Calculated properties

a bilayer of PtSSe (Se-Pt-S from the bottom) on HfS2 midway between AbC AcB and AbC BaC stacking, sites lettered from the bottom, anions in capitals, strained to a common lattice | optB86b-vdW (remark: not checked against measurements; sensitive to the choice of valence shells) | energy relative to AbC AcB stacking 21.29 meV per unit cell | interlayer spacing between the facing atomic planes 3.165 Å
vertically stacked bilayer of ZrSSe over SnSe₂ (ZrSSe ordered S-Zr-Se from below) in AbC CbA stacking, sites lettered from the bottom, anions in capitals, strained to a common lattice | optB86b-vdW (remark: not checked against measurements; sensitive to the choice of valence shells) | energy relative to AbC AcB stacking 63.16 meV per unit cell | interlayer spacing between the facing atomic planes 3.576 Å
PtSe₂-supported SnSSe layer (S-Sn-Se upward) in AbC BaC registry, sites lettered from the bottom, anions in capitals, strained to a common lattice | optB86b-vdW (remark: not checked against measurements; sensitive to the choice of valence shells) | energy relative to AbC AcB stacking -11.71 meV per unit cell | interlayer spacing between the facing atomic planes 2.901 Å
antiparallel bilayer of CdI₂-type ZnBr₂ on PtSe₂ with AbC BaC stacking, sites lettered from the bottom, anions in capitals, strained to a common lattice | rev-vdW-DF2 (remark: not checked against measurements; sensitive to the choice of valence shells) | energy relative to AbC AcB stacking -2.85 meV per unit cell | interlayer spacing between the facing atomic planes 3.182 Å
a bilayer of BiTeCl (Cl-Bi-Te from the bottom) on BiTeCl (Te-Bi-Cl from the bottom) in AbC CbA stacking, sites lettered from the bottom, anions in capitals | HSE06-D3(BJ) on r2SCAN+rVV10 geometries (remark: not checked against measurements; sensitive to the layer spacing, which this method didn't relax) | energy relative to AbC AcB stacking 127.57 meV per unit cell
a bilayer of ZrSSe (S-Zr-Se from the bottom) on HfSe2 in AbC BaC stacking, sites lettered from the bottom, anions in capitals, strained to a common lattice | DFT (LDA) (remark: not checked against measurements) | energy relative to AbC AcB stacking -5.36 meV per unit cell | interlayer spacing between the facing atomic planes 2.917 Å | electrostatic potential step (vacuum above minus below) -156.7 mV | interlayer shear mode of rigid layers 13.0 cm-1 | interlayer breathing mode of rigid layers 33.7 cm-1
antiparallel heterobilayer of MgBr₂ (top) and ZrSe₂ (bottom) at the halfway point of the slide from AbC AcB to AbC BaC, sites lettered from the bottom, anions in capitals, strained to a common lattice | r2SCAN+rVV10 (remark: not checked against measurements) | energy relative to AbC AcB stacking 15.73 meV per unit cell | interlayer spacing between the facing atomic planes 3.350 Å | electrostatic potential step (vacuum above minus below) 103.5 mV
AbC CbA-derived PtSSe/PtSe₂ bilayer with the upper PtSSe layer translated by 1/6 of the long diagonal, Se-Pt-S from the bottom, sites lettered from the bottom, anions in capitals, strained to a common lattice, AbC AcB is at 1/3 | r2SCAN+rVV10 (remark: not checked against measurements) | energy relative to AbC AcB stacking 66.22 meV per unit cell | interlayer spacing between the facing atomic planes 3.538 Å | electrostatic potential step (vacuum above minus below) -704.7 mV
a bilayer of HfSSe (Se-Hf-S from the bottom) on HfS2 in AbC CbA stacking, sites lettered from the bottom, anions in capitals, strained to a common lattice | optB86b-vdW (remark: not checked against measurements; sensitive to the choice of valence shells) | energy relative to AbC AcB stacking 64.46 meV per unit cell | interlayer spacing between the facing atomic planes 3.566 Å
vertically stacked bilayer of PtSSe over PtS₂ (PtSSe ordered S-Pt-Se from below) in AbC CbA stacking, sites lettered from the bottom, anions in capitals, strained to a common lattice | HSE06-D3(BJ) on r2SCAN+rVV10 geometries (remark: not checked against measurements; sensitive to the layer spacing, which this method didn't relax) | energy relative to AbC AcB stacking 182.94 meV per unit cell
bilayer of BiTeBr (Br-Bi-Te from the bottom) on BiTeBr (Te-Bi-Br from the bottom) in AbC CbA stacking, sites lettered from the bottom, anions in capitals | optB86b-vdW (remark: not checked against measurements; sensitive to the choice of valence shells) | energy relative to AbC AcB stacking 83.72 meV per unit cell | interlayer spacing between the facing atomic planes 3.710 Å
vertically stacked bilayer of HfSSe over ZrS₂ (HfSSe ordered S-Hf-Se from below) in AbC CbA stacking, sites lettered from the bottom, anions in capitals, strained to a common lattice | DFT (LDA) (remark: not checked against measurements) | energy relative to AbC AcB stacking 47.11 meV per unit cell | interlayer spacing between the facing atomic planes 3.332 Å | electrostatic potential step (vacuum above minus below) 9.7 mV
bilayer of HfSSe (Se-Hf-S from the bottom) on HfSSe (S-Hf-Se from the bottom) in AbC CbA stacking, sites lettered from the bottom, anions in capitals | rev-vdW-DF2 (remark: not checked against measurements; sensitive to the choice of valence shells) | energy relative to AbC AcB stacking 68.63 meV per unit cell | interlayer spacing between the facing atomic planes 3.646 Å
MgBr₂ on HfSe₂ in antiparallel AbC CbA stacking, sites lettered from the bottom, anions in capitals, strained to a common lattice | optB86b-vdW (remark: not checked against measurements; sensitive to the choice of valence shells) | energy relative to AbC AcB stacking 63.19 meV per unit cell | interlayer spacing between the facing atomic planes 3.746 Å
PtSSe (S-Pt-Se from the bottom) on SnS₂ bilayer midway between AbC AcB and AbC BaC stacking, sites lettered from the bottom, anions in capitals, strained to a common lattice | HSE06-D3(BJ) on r2SCAN+rVV10 geometries (remark: not checked against measurements; sensitive to the layer spacing, which this method didn't relax) | energy relative to AbC AcB stacking 24.12 meV per unit cell
SnSSe (S-Sn-Se from the bottom) on SnSe₂ bilayer midway between AbC AcB and AbC BaC stacking, sites lettered from the bottom, anions in capitals, strained to a common lattice | HSE06-D3(BJ) on r2SCAN+rVV10 geometries (remark: not checked against measurements; sensitive to the layer spacing, which this method didn't relax) | energy relative to AbC AcB stacking 26.59 meV per unit cell
bilayer of PtSSe (S-Pt-Se from the bottom) in AbC BaC stacking, sites lettered from the bottom, anions in capitals | rev-vdW-DF2 (remark: not checked against measurements; sensitive to the choice of valence shells) | energy relative to AbC AcB stacking -11.85 meV per unit cell | interlayer spacing between the facing atomic planes 2.770 Å